DFT results

Within evGW0, monoclinic lanthanum orthotantalate is found to have a calculated band gap of 5.8 eV.
Within r2SCAN, Y4SrSi3O13(110) [P2_1/m] is found to have a surface energy of 1.2 J/m².
Within HSE06, Fr5SbTe4 [P1] is found to have a calculated least direct gap of 1.92 eV and a calculated band gap with spin-orbit coupling of 1.55 eV.
Within r2SCAN, adelite (CaMgAsO5H) is found to have a volume of 11 Å³ per atom.
Within r2SCAN, Cu6Si [Cmcm] is found to have a shear modulus of 61 GPa and a Young's modulus of 162 GPa.
Ga2YSr2S6F [P-42_1m] was studied in HSE06, where its calculated band gap equals 3.8 eV.
Hf2MgN3(150) [Immm] was studied in r2SCAN, where its work function equals 2.2 eV.
InZnHgLiSe2S2 [P1] was studied in r2SCAN+rVV10, where its net moment equals 0.0 μB per atom.
CuP15 [P-1] was studied in r2SCAN, where its bulk modulus equals 21 GPa.
OsNiTa6 [Pm-3] was studied in r2SCAN, where its density equals 16.65 g/cm³, its energy above competing phases equals 64 meV/atom, its cohesive energy equals 7.78 eV/atom and its states at Fermi level equals 0.61 per eV per atom.
Within r2SCAN, Zr36Au17C18P [P-6m2] is found to have a bulk modulus of 156 GPa.
V_Ag^{×} in Mg2Ag2SrLi4Na3Te8 [C2/m] was studied in r2SCAN, where its change of the net moment by a vacancy equals 0.00 μB.
K2Ra2BaO4 [R-3m] was studied in r2SCAN, where its density equals 6.05 g/cm³, its energy above competing phases equals 23 meV/atom and its cohesive energy equals 4.10 eV/atom.
Within r2SCAN+U, Ga6Ni17O26(011) [P1] (remark: may be polar) is found to have a surface energy of 1.5 J/m².
The (01-13) surface of Rb6Bi7Te14 [P-3m1] was studied in r2SCAN+rVV10, where its work function equals 3.6 eV.
Rh2Te3 [R-3c] was studied in r2SCAN, where its calculated band gap equals 0.0 eV.
Within r2SCAN, Ir4Sr5As4Br2F4(001) [I4/mmm] is found to have a surface energy of 0.1 J/m².
Within r2SCAN+rVV10, Si4O7Te [Cm] is found to have a volume of 17 Å³ per atom.
Within r2SCAN, Mg3CuYS5 [C2/m] is found to have an energy above competing phases of 35 meV/atom.
Cd2CoTeO6 [P21/c] was studied in r2SCAN, where its bulk modulus equals 163 GPa.
Al3DyC3(001) [Pnma] was studied in r2SCAN+rVV10, where its surface energy equals 1.9 J/m².
Within r2SCAN, Nb4Ru3O14 [P4_2/mnm] is found to have a volume of 11 Å³ per atom.
Au2Ir2RhZr [C2/m] was studied in LDA, where its density equals 17.45 g/cm³, its energy above competing phases equals 48 meV/atom and its states at Fermi level equals 0.67 per eV per atom.
AlRe2(107) [I4/mmm] was studied in r2SCAN, where its work function equals 4.3 eV.
Sn2InTe2I(010) [Cmcm] was studied in r2SCAN+rVV10, where its ionization potential equals 4.2 eV.
YGe [Pnma] was studied in PBEsol, where its net moment equals 0.0 μB per atom.
Within r2SCAN, the (110) surface of SrPd4Al [P4/mmm] is found to have a work function of 3.7 eV.
Be4CdTe5 [C2] was studied in r2SCAN+rVV10, where its volume equals 24 Å³ per atom.
sodium aluminum dioxide (NaAlO2) [Pnma] was studied in a fit to the RPA's screening (on r2SCAN's bands), where its inverse range of the screening equals 1.36 Å⁻¹.
Al2InAgAs2S2(001) [P-4m2] was studied in r2SCAN+rVV10, where its ionization potential equals 5.5 eV.
Within r2SCAN+rVV10, Li6Bi8O22(O2) [P-1] is found to have a shear modulus of 34 GPa and a Young's modulus of 88 GPa.
Within r2SCAN, TiPbBa2O6 [Pc] is found to have an energy of formation of -2.6 eV per atom.